DFT (r2SCAN) gives cubic ZnS (F-43m) with In on 6.25% of the Zn sites (1.6×10²¹ cm⁻³) (periodic array of neutral dopants, at the undoped r2SCAN lattice, no spin-orbit coupling) (remark: not checked against measurements; its carriers are neither clearly free nor bound) a calculated mean energy of the majority-spin In s level in the gap (above the valence band edge) of 2.58 eV, a calculated bottom of the majority-spin In s level in the gap (above the valence band edge) of 2.28 eV, a calculated top of the majority-spin In s level in the gap (above the valence band edge) of 2.63 eV, a filling of the majority-spin In s level in the gap of 97 % and a share on In of the majority-spin In s level in the gap of 44 %.